Within DFT-PBEsol, tetragonal YAu$_5$Al$_2$ [No. 139] (on the lattice of YPd5Al2) is found to have a DOS within ~0.2 eV of E$_F$ of 0.395 states/eV per atom.
Within DFT (r2SCAN), Ca2TaO4 [I4/mmm] (on the lattice of Sr2TaO4) is found to have a DOS within ~0.2 eV of E$_F$ of 0.425 states/eV per atom.
Within DFT-PBEsol, HfAlIr2 [Fm-3m] is found to have a DOS within ~0.2 eV of E$_F$ of 0.895 states/eV per atom and an average band velocity magnitude at E$_F$ of 3.255 10⁵ m/s.
Within mBEEF, trigonal HfWNbC$_3$ [No. 156] (on the lattice of TiWNbC3) is found to have a DOS within ~0.2 eV of E$_F$ of 0.314 states/eV per atom.
Within vdW-DF-cx, CoPtIr2Si5 [P3m1] is found to have a DOS within ~0.2 eV of E$_F$ of 0.446 states/eV per atom.
Within MGGAC, full-Heusler Co$_2$MnGa (-2.4% uniaxial strain along [110], other dimensions held) is found to have a DOS within ~0.2 eV of E$_F$ of 0.593 states/eV per atom, an average band velocity magnitude at E$_F$ of 2.338 10⁵ m/s, a spin polarisation of the electronic states near the Fermi level of 24.83 % and a maximum atom-resolved spin moment of 3.054 Bohr magnetons. In experiments on unstrained Co2MnGa (L21, Fm-3m), the ordered moment is 3 μB (for Mn).
Nb3TaMo4 [P4/mmm] was studied in DFT (r2SCAN), where its DOS within ~0.2 eV of E$_F$ equals 0.624 states/eV per atom, its G$_H$ equals 77.38 GPa, its Hill-averaged Young's modulus equals 208.6 GPa, its elastic modulus C$_{11}$ equals 397.5 GPa, its elastic modulus C$_{12}$ equals 145.5 GPa and its elastic modulus C$_{13}$ equals 143.8 GPa.
monoclinic InAg$_2$Sb [No. 11] was studied in DFT (LDA), where its DOS within ~0.2 eV of E$_F$ equals 0.370 states/eV per atom.
Within r2SCAN+rVV10, monoclinic TaNb$_2$W$_3$Al$_2$ [No. 5] is found to have a DOS within ~0.2 eV of E$_F$ of 0.948 states/eV per atom.
Within DFT (r2SCAN), tetragonal Ti$_4$TaC$_5$ [No. 87] (on the lattice of Zr4TaC5) is found to have a DOS within ~0.2 eV of E$_F$ of 0.245 states/eV per atom, a G$_H$ of 111.2 GPa, a Hill-averaged Young's modulus of 249.4 GPa, an elastic modulus C$_{11}$ of 229.2 GPa, an elastic modulus C$_{12}$ of 29.14 GPa and an elastic modulus C$_{13}$ of 67.97 GPa.
Within OFR2, cubic HfPd$_7$ [No. 225] (at 1.5 GPa) is found to have a DOS within ~0.2 eV of E$_F$ of 0.885 states/eV per atom.
A15 Nb$_3$Ir (-1% uniaxial strain along [111]) was studied in DFT-PBEsol, where its DOS within ~0.2 eV of E$_F$ equals 0.677 states/eV per atom, its elastic strain energy equals 1.239 meV/atom and its uniaxial tensile stress (negative in compression) equals -2.310 GPa.
Within LAK, cubic CeN (cerium mononitride) [No. 225] (+1% biaxial strain in the (111) plane, other dimensions held) is found to have a DOS within ~0.2 eV of E$_F$ of 1.294 states/eV per atom, an average band velocity magnitude at E$_F$ of 1.981 10⁵ m/s, an elastic strain energy of 3.354 meV/atom and an average of the two in-plane principal stresses (tension taken as positive) of 3.271 GPa.
Within DFT (LDA), tetragonal Pt$_5$CuP [No. 123] is found to have a DOS within ~0.2 eV of E$_F$ of 0.752 states/eV per atom.
trigonal PtNiCu$_2$Al$_6$ [No. 156] was studied in DFT-PBEsol, where its DOS within ~0.2 eV of E$_F$ equals 0.188 states/eV per atom.
Within DFT-PBEsol, FeNbO3 [R-3] is found to have a DOS within ~0.2 eV of E$_F$ of 0.659 states/eV per atom, a spin polarisation of the electronic states near the Fermi level of -82.15 % and a maximum atom-resolved spin moment of 3.263 Bohr magnetons.
tetragonal MnCuZn$_6$ [No. 123] (+3% biaxial strain in the (001) plane) was studied in PBEsol+SOC, where its DOS within ~0.2 eV of E$_F$ equals 0.328 states/eV per atom, its maximum atom-resolved spin moment equals 2.990 Bohr magnetons and its max. abs. orbital moment on a single atom equals 0.011 Bohr magnetons.
Within WC, NiAs-type niobium(II) sulfide [No. 194] (+3% uniaxial strain along [1-100]) is found to have a DOS within ~0.2 eV of E$_F$ of 0.654 states/eV per atom and an average band velocity magnitude at E$_F$ of 5.220 10⁵ m/s.
InAl2N2P [P3m1] was studied in revTPSS, where its DOS within ~0.2 eV of E$_F$ equals 0.071 states/eV per atom.
Within BLYP, Ba2RuCoO6 [Fm-3m] is found to have a DOS within ~0.2 eV of E$_F$ of 0.841 states/eV per atom, a spin polarisation of the electronic states near the Fermi level of 15.75 % and a maximum atom-resolved spin moment of 2.728 Bohr magnetons.
W5Rh [P4/mmm] (on the lattice of Cr5Rh) was studied in optB86b-vdW, where its DOS within ~0.2 eV of E$_F$ equals 0.751 states/eV per atom.
hexagonal SrAg$_2$Al$_3$ [No. 191] was studied in TPSS, where its DOS within ~0.2 eV of E$_F$ equals 0.271 states/eV per atom.
hexagonal MnFe [No. 183] was studied in HISS, where its DOS within ~0.2 eV of E$_F$ equals 0.315 states/eV per atom, its spin polarisation of the electronic states near the Fermi level equals -33.32 % and its maximum atom-resolved spin moment equals 4.041 Bohr magnetons.
Within r2SCAN+D3(BJ), tetragonal Pd$_5$SnTe$_2$ [No. 139] (-2% biaxial strain in the (001) plane) is found to have a DOS within ~0.2 eV of E$_F$ of 0.298 states/eV per atom, an elastic strain energy of 7.479 meV/atom and an average of the two in-plane principal stresses (tension taken as positive) of -3.392 GPa.